Simulation summary

Compound & System & Functional & Remark & Isotropic ¹⁷⁷Hf hyperfine coupling a [MHz] & Axial ¹⁷⁷Hf hyperfine coupling b (A∥ = a + 2b) [MHz] \\
\hline
baddeleyite-type HfO$_{2}$ & palladium substitutional on hafnium, charge +1, spin 1/2, about C1 symmetry, nucleus: Hf with 7 O at 2.04 to 2.26 Å, 4.73 Å from the atom with the most spin & PBEsol on HSE06 geometries & hardly checked against measurements for such a metal; the isotropic part lacks core polarization & -1.18 & 0.52 \\